crystal & system & theory & remark & result \\
\hline
ring-opening step cyclo[CCCH2CHCCCHCH2]* -> CCHCH2CCCH2CHC* on the Rh(211) surface & - & harmonic transition-state theory on optB88-vdW//rev-vdW-DF2 & the same calculation in rev-vdW-DF2 missed its lab check on barriers & log10 of the forward rate constant in s⁻¹ (200 °C) 3.6; log10 of the forward rate constant in s⁻¹ (300 °C) 5.4; log10 of the forward rate constant in s⁻¹ (400 °C) 6.6; log10 of the backward rate constant in s⁻¹ (300 °C) 1.8 \\
reaction Ru(dmbd)(CO)3* + O* → Ru(CO)3* + CH3C(CH2)C(CH2)(CH3)O* on Ru(10-11) & dmbd: 2,3-dimethylbutadiene & harmonic transition-state theory on RPBE//rev-vdW-DF2 & a much lower path may exist & log10 of the forward rate constant in s⁻¹ (200 °C, per site at unit coverages) -6.5; log10 of the forward rate constant in s⁻¹ (300 °C, per site at unit coverages) -2.8; log10 of the forward rate constant in s⁻¹ (400 °C, per site at unit coverages) -0.2 \\
HF(a) → F(a) + H(a) dissociation step on the Mo(111) facet & - & harmonic transition-state theory on r2SCAN+rVV10//rev-vdW-DF2 & the same calculation in rev-vdW-DF2 missed its lab check on barriers & log10 of the forward rate constant in s⁻¹ (200 °C) 12.8; log10 of the forward rate constant in s⁻¹ (300 °C) 12.8; log10 of the forward rate constant in s⁻¹ (400 °C) 12.8; log10 of the backward rate constant in s⁻¹ (300 °C, per site at unit coverages) -1.3; log10 of the reaction probability per collision from the gas (300 °C) 0.0 \\
the reaction AlH(CH3)Cl* → Al(CH3)Cl* + H* on Al/Ir-terminated IrAl(110) & - & harmonic transition-state theory on optB88-vdW//rev-vdW-DF2 & the same calculation in rev-vdW-DF2 missed its lab check on barriers; a bond is so stretched that an adsorbate may be little more than its pieces; no saddle was found on the path & log10 of the forward rate constant in s⁻¹ (200 °C) 11.2; log10 of the forward rate constant in s⁻¹ (300 °C) 11.7; log10 of the forward rate constant in s⁻¹ (400 °C) 12.0 \\
elementary step PF2* + * → PF* + F* on tetragonal MoSi2(112) with Si termination & - & harmonic transition-state theory on rev-vdW-DF2 & this method missed its lab check on barriers & log10 of the forward rate constant in s⁻¹ (200 °C) 5.6; log10 of the forward rate constant in s⁻¹ (300 °C) 6.7; log10 of the forward rate constant in s⁻¹ (400 °C) 7.6; log10 of the backward rate constant in s⁻¹ (300 °C, per site at unit coverages) -5.4 \\
bond scission of adsorbed Ir(CH2CHCH2)3 that gives Ir(CH2CHCH2)2(CH2CCH2)* and H* on iridium (111) & - & harmonic transition-state theory on rev-vdW-DF2 & this method missed its lab check on barriers & log10 of the forward rate constant in s⁻¹ (200 °C) 10.4; log10 of the forward rate constant in s⁻¹ (300 °C) 10.9; log10 of the forward rate constant in s⁻¹ (400 °C) 11.3; log10 of the backward rate constant in s⁻¹ (300 °C, per site at unit coverages) -14.5; log10 of the reaction probability per collision from the gas (300 °C) 0.0 \\
C2H2(ads) → 2 CH(ads) on Ni(111) & - & harmonic transition-state theory on optB88-vdW//rev-vdW-DF2 & the same calculation in rev-vdW-DF2 missed its lab check on barriers & log10 of the forward rate constant in s⁻¹ (200 °C) 2.0; log10 of the forward rate constant in s⁻¹ (300 °C) 4.0; log10 of the forward rate constant in s⁻¹ (400 °C) 5.3; log10 of the backward rate constant in s⁻¹ (300 °C, per site at unit coverages) 6.1; log10 of the reaction probability per collision from the gas (300 °C) 0.0 \\
the reaction SiCl3OCH(CH2N(CH3)2)(CH3)* → SiCl2OCH(CH2N(CH3)2)(CH3)* + Cl* on Si-terminated NiSi2(111) & - & harmonic transition-state theory on r2SCAN+rVV10//rev-vdW-DF2 & the same calculation in rev-vdW-DF2 missed its lab check on barriers & log10 of the forward rate constant in s⁻¹ (200 °C) 4.7; log10 of the forward rate constant in s⁻¹ (300 °C) 6.0; log10 of the forward rate constant in s⁻¹ (400 °C) 6.9; log10 of the backward rate constant in s⁻¹ (300 °C, per site at unit coverages) -2.5; log10 of the reaction probability per collision from the gas (300 °C) -2.3 \\
the reaction AlCpCl* → Al(Cp)* + Cl* on Al-terminated Al3Ti(110) & - & harmonic transition-state theory on rev-vdW-DF2 & this method missed its lab check on barriers & log10 of the forward rate constant in s⁻¹ (200 °C) 9.3; log10 of the forward rate constant in s⁻¹ (300 °C) 9.9; log10 of the forward rate constant in s⁻¹ (400 °C) 10.3; log10 of the backward rate constant in s⁻¹ (300 °C, per site at unit coverages) 11.9 \\